Calculated properties

Calculations on hexagonal CsNiCl3 (space group P63/mmc, hexagonal) with PBE yield a net moment of 0.0 μB/atom.

With PBEsol, we obtain for trigonal Li3NbO4 (space group P-3m1, trigonal) a density of 3.13 g/cm³.

With r2SCAN, we obtain for tetragonal ScCrO2F2 (space group I41md, tetragonal) a density of 4.07 g/cm³, an energy above competing phases of 139 meV/atom and a cohesive energy of 5.81 eV/atom.

Calculations on monoclinic LiOsO2F2 (space group P2/c, monoclinic) with r2SCAN yield an energy of formation of -1.9 eV/atom.

Calculations on LuNi2O4 (space group I41/a) with r2SCAN yield a density of 8.33 g/cm³, an energy above competing phases of 15 meV/atom, a cohesive energy of 5.67 eV/atom and a states at Fermi level of 0.11 per eV per atom.

Calculations on orthorhombic BaMnO2 (space group Cmce, orthorhombic) with r2SCAN+U yield a net moment of 0.0 μB/atom.

With HSE06, we obtain for B14Se5 (space group P1) a computed band gap of 0.9 eV.

With r2SCAN, we obtain for hexagonal ZrBeC (space group P-6m2, hexagonal) a volume of 10 Å³/atom.

With r2SCAN, we obtain for tetragonal ThFe2P2 (space group P4/nmm, tetragonal) a density of 8.78 g/cm³, an energy above competing phases of 102 meV/atom, a cohesive energy of 5.21 eV/atom and a states at Fermi level of 0.44 per eV per atom.

Calculations on monoclinic CuHgPS4 (space group Pc, monoclinic) with r2SCAN+rVV10 yield a net moment of 0.0 μB/atom.

With r2SCAN, we obtain for Ta2WRh (space group Fm-3m) a net moment of 0.0 μB/atom.

Calculations on Ta2TeSe3 (space group P63mc) with vdW-DF-cx yield a density of 8.98 g/cm³ and a states at Fermi level of 0.90 per eV per atom.

Calculations on cubic Li7Sn (space group Im-3m, cubic) with r2SCAN yield a volume of 19 Å³/atom.

Calculations on tetragonal SbPCl4F6 (space group P4/n, tetragonal) with r2SCAN+D4 yield a net moment of 0.0 μB/atom.

Calculations on monoclinic LiSrVO4 (space group C2/m, monoclinic) with r2SCAN yield an energy of formation of -2.9 eV/atom.

With r2SCAN+U, we obtain for rhombohedral TaV3O6 (space group R3, rhombohedral) a volume of 11 Å³/atom.

Calculations on tetragonal KCaBi (space group P4/nmm, tetragonal) with DD-r2SCANH with spin-orbit coupling yield an excess of the least direct gap over the band gap by DD-r2SCANH of 0.00 eV.

Calculations on Ta3Co2B3 (space group Cmcm) with PBE yield a net moment of 0.0 μB/atom.

With r2SCAN+U, we obtain for orthorhombic Na2VO3 (space group Pnma, orthorhombic) a density of 3.30 g/cm³ and an energy above competing phases of 31 meV/atom.

Calculations on triclinic Cs2Hg3Te2O10 (space group P-1, triclinic) with r2SCAN yield a net moment of 0.0 μB/atom.

With r2SCAN+U, we obtain for Li2Ni3RuO8 (space group Cm) a net moment of 0.1 μB/atom.

Calculations on 1T-VTe2 (space group P-3m1, trigonal) with PBEsol yield a density of 7.11 g/cm³ and a states at Fermi level of 0.78 per eV per atom.

With r2SCAN, we obtain for TiBe2P2 (space group P63/mmc) a net moment of 0.0 μB/atom.

Calculations on orthorhombic Cs5PdP2 (space group Cmcm, orthorhombic) with r2SCAN yield an energy of formation of -0.4 eV/atom.